ZrSnO4 [Cmmm], -3% biaxial strain in the (010) plane / PBE (remark: without LO-TO splitting) / highest optical phonon frequency at Γ: 796 cm-1